First-principles data

When YPt in Pnma (same cell size and shape as YNi) is calculated with DFT-r2SCAN, the density of states within about 0.2 eV of the Fermi energy is 0.524 states/eV per atom. We ran DFT (LDA) on ScV$_{2}$CoH$_{6}$ in Amm2 and found that its density of states within about 0.2 eV of the Fermi energy is 0.503 states/eV per atom. When MnCo2Pt3Ni2 in P4mm is calculated with RPBE, the density of states within about 0.2 eV of the Fermi energy is 1.289 states/eV per atom, the spin polarization P close to the Fermi level is -58.15 % and the largest atomic spin magnetic moment is 3.502 Bohr magnetons. When Fe$_{3}$PdN in Pm$\bar{3}$m ((001) biaxial strain, ε = -1.5%) is calculated with TPSS, the density of states within about 0.2 eV of the Fermi energy is 0.772 states/eV per atom, the spin polarization P close to the Fermi level is -58.61 % and the largest atomic spin magnetic moment is 2.623 Bohr magnetons.